Computed values

r²SCAN+rVV10 gives the (1-10) face of Ca$_{35}$NbN$_{12}$Te$_{18}$ (space group #1) a surface energy of 0.85 J/m2.
r²SCAN predicts that the (211) face of WPt (space group #227) has a surface energy of 2.41 J/m2.
r²SCAN predicts that the (211) face of B2 ScPd has a surface energy of 1.45 J/m2.
r²SCAN gives the (010) face of Zr$_{4}$ZnO$_{2}$ (space group #63) a surface energy of 1.62 J/m2.
r²SCAN+rVV10 gives the (100) face of In$_{5}$P$_{3}$Te$_{3}$ (space group #8) a surface energy of 0.58 J/m2.
r²SCAN gives the (130) surface of YPdAg (space group Cmcm) a surface energy of 1.03 J/m2.
r²SCAN+rVV10 gives the (001) face of CuZn$_{2}$AlS$_{4}$ (space group #121) a surface energy of 0.92 J/m2.
r²SCAN predicts that the (111) surface of La3Ni2Ga2 (space group Pbcm) (no spin) has a surface energy of 1.00 J/m2.